Computed values

Q: What does r²SCAN+U give for spinel MnRh<sub>2</sub>O<sub>4</sub>?
A: The cell volume per atom is 11.5 Å³/atom.